First-principles data

r2SCAN+rVV10 gives cubic SrTiO3 (100)/tetragonal Sr3Ti2O7 (001) a work of separation per unit area of 2.91 J/m2, a minimum distance across the interface d_min of 1.95 Å and an interface dipole potential step ΔV of 2.59 eV.

r2SCAN+rVV10 gives Fm-3m Au(111) on Pm-3m Sr3BiN(110) (remark: this method failed a lab check: work of separation) a work of separation per unit area of 1.25 J/m2.

r2SCAN+rVV10 gives Immm CsS(011) on I4122 CdAs2(100) a work of separation per unit area of 0.540 J/m2, a minimum distance across the interface d_min of 2.50 Å and an interface dipole potential step ΔV of -2.11 eV.

r2SCAN+rVV10 gives AlB2-type YSi2 (10-11)/orthorhombic AlInN2 (010) [wurtzite (10-10)] (remark: this method failed a lab check: work of separation) a work of separation per unit area of 2.14 J/m2.

r2SCAN+rVV10 predicts that P63/mmc Ti3AlC2(0001) on Fm-3m Al(111) has a work of separation per unit area of 3.50 J/m2, a minimum distance across the interface d_min of 2.65 Å and a work function of Ti3AlC2 minus that of Al of 0.470 eV.

r2SCAN+rVV10 predicts that Fm-3m ThO2(110) on F-43m GaP(110) has a work of separation per unit area of 1.38 J/m2, a minimum distance across the interface d_min of 1.96 Å and an interface dipole potential step ΔV of -3.26 eV.

r2SCAN+rVV10 predicts that α-Pt2Si (112)/palmierite-type Ba3P2O8 (01-15) (remark: this method failed a lab check: work of separation) has a work of separation per unit area of 0.765 J/m2.

r2SCAN+rVV10 gives rhombohedral CaSnF6 (01-12)/ferroelectric orthorhombic HfO2 (210) a work of separation per unit area of 1.05 J/m2, a minimum distance across the interface d_min of 2.11 Å and an interface dipole potential step ΔV of -0.00774 eV.

r2SCAN+rVV10 predicts that hexagonal La (0001)/tetragonal InGaSb2 (100) [zincblende (110)] (remark: this method failed a lab check: work of separation) has a work of separation per unit area of 1.89 J/m2.

r2SCAN+rVV10 gives tetragonal TiSb2 (101)/monoclinic Bi2O3 (010) (remark: this method failed a lab check: work of separation) a work of separation per unit area of 1.12 J/m2.

r2SCAN+rVV10 gives tetragonal Nb4O5 (100)/α-W (110) a work of separation per unit area of 3.94 J/m2, a minimum distance across the interface d_min of 2.03 Å and a work function of Nb4O5 minus that of W of -0.719 eV.

r2SCAN+rVV10 gives tetragonal AgYTe2 (100)/SnSe (100) [Pnma] a work of separation per unit area of 0.221 J/m2, a minimum distance across the interface d_min of 3.59 Å and an interface dipole potential step ΔV of -0.00937 eV.

r2SCAN+rVV10 predicts that cubic HfN (100)/orthorhombic Cu3Ge (100) has a work of separation per unit area of 2.26 J/m2, a minimum distance across the interface d_min of 2.81 Å and a work function of HfN minus that of Cu3Ge of -2.66 eV.

r2SCAN+rVV10 predicts that hexagonal Nd2O3 (0001)/trigonal CaMg2As2 (0001) has a work of separation per unit area of 1.02 J/m2, a minimum distance across the interface d_min of 2.02 Å and an interface dipole potential step ΔV of 0.210 eV.

r2SCAN+rVV10 predicts that α-ZnAl2S4 (100)/cubic Sc2O3 (100) has a work of separation per unit area of 1.82 J/m2, a minimum distance across the interface d_min of 1.79 Å and an interface dipole potential step ΔV of 1.52 eV.

r2SCAN+rVV10 gives rhombohedral NiCl2 (0001)/hexagonal BeO (10-10) a work of separation per unit area of 0.282 J/m2, a minimum distance across the interface d_min of 3.03 Å and an interface dipole potential step ΔV of -0.107 eV.